Within DFT (r2SCAN), Bi-doped Σ9 (221)[1-10] symmetric tilt grain boundary of fcc Cu (one solute atom per 0.77 nm²) (remark: not checked against measurements) is found to have a free-surface segregation energy from a substitutional site in bulk Cu (negative if bound) (solute at its most stable site on either fracture surface) of -3.13 eV.